Calculated properties

| crystal | system | theory | remark | energy relative to the most stable structure found for this film [meV per cation] |
|---|---|---|---|---|
| isolated slab with 5 metal-atom layers built from bulk P42/nmc HfO₂ in the (101) orientation | indexed on a 3.6 × 3.6 × 5.2 Å cell, with 3 NH3 taken up on each face per 45 Å² cell | r2SCAN+rVV10 | not checked against measurements; it may have no barrier to the lower form; only metastable | 17 |